DFT results

According to PBEsol, Na6NI3 (Fm-3m, #225) has an effective mass of electrons of 0.20 m_e.
According to PBE, ordered SnS0.25Se0.75 (Pm, #6) (+1% uniaxial strain along [001]) has an effective mass of electrons of 0.15 m_e.
At the SCAN level, wurtz-stannite AgCd2GaS4 (remark: doubtful: the cell isn't fully relaxed) shows an effective mass of electrons of 0.16 m_e.
At the LDA level, CuTe2Br (P21/c) (on the lattice of CuTe2I) shows an effective mass of electrons of 0.58 m_e.
According to PBEsol, a sheet of GeP has an effective mass of electrons of 0.25 m_e.
At the rev-vdW-DF2 level, PbHfO2S (P4/mmm, #123) (at 10 GPa) shows an effective mass of electrons of 0.16 m_e.
According to LDA, Sn4S7Se (Cm) (+1% uniaxial strain along [001]) has an effective mass of electrons of 0.31 m_e.
According to PBEsol, ordered Cd0.25Mg0.75O (Cm, #8) has an effective mass of electrons of 0.29 m_e.
At the PBEsol level, Na2Si2Se5 (Cmcm, #63) shows an effective mass of electrons of 0.26 m_e.
According to PBEsol, KO3Br (R3m, #160) has an effective mass of electrons of 0.64 m_e.
At the PBEsol level, Li4AlTaO6 (Amm2) (+3% biaxial strain in the (100) plane) shows an effective mass of electrons of 1.50 m_e.
According to PBE+D3(BJ), HfPtS4 (P2/m, #10) (+0.8% biaxial strain in the (001) plane) (remark: doubtful: the k-points may have missed a band edge, or a crossing of bands) has an effective mass of electrons of 0.46 m_e.